Compound & System & Theory & Remark & Energy difference ΔE w.r.t. the monoclinic (m) film [meV per formula unit] \\
\hline
t-phase ZrO2 (P42/nmc) with 6.25% Ca (cation-site basis) and 3.12% compensating O vacancies (O-site basis) & clamped to the polar phase's (111) plane at +2% biaxial strain, in its own lowest orientation, one quasi-random Zr30Ca2O62 cell & r2SCAN+rVV10 & this method missed its lab check; the tetragonal cell is distorted, and is tetragonal only on average & -48.0 \\
t-phase ZrO2 (P42/nmc) with 12.5% Al (cation-site basis) and 3.12% compensating O vacancies (O-site basis) & clamped to the polar phase's (001) plane at +2% biaxial strain, in its own lowest orientation, one quasi-random Zr28Al4O62 cell & DFT-LDA & the same calculation in r2SCAN+rVV10 missed its lab check; the tetragonal cell is distorted, and is tetragonal only on average & 24.8 \\